When the reaction Al(hfac)Cl2* → Al(hfac)Cl* + Cl* on Al-terminated θ-CuAl2(001) (hfac: hexafluoroacetylacetonate) is calculated with rev-vdW-DF2, the length of the breaking Al-Cl bond in the transition state is 3.98 Å, the imaginary frequency of the transition state (magnitude, rigid slab) is 49 cm^-1, the Bader charge on the adsorbate in the transition state (net) is -2.18 e and the zero-point vibrational energy correction to the forward reaction barrier is -0.01 eV.